First-principles data

| formula | symmetry | theory | result |
|---|---|---|---|
| Li3Se8Tm3Zr | R-3m, no. 166 | r²SCAN | mn* parallel to the (001) plane 0.61 m0; electron effective mass along c 1.1 m0 |
| Cu6Ge5 | C2/c, no. 15 | r²SCAN | D(EF) 0.33 per eV per atom |
| BaMgS4Si | P21/m, no. 11 | r²SCAN | ΔE_hull 78 meV per atom; cohesive energy (E_coh) 4.42 eV per atom; ρ 3.17 g/cm³ |
| Br5Cl2Cs3Ge2 | I4/mmm, no. 139 | r2SCAN+rVV10 | ΔE(VB1–VB2) 0.42 eV |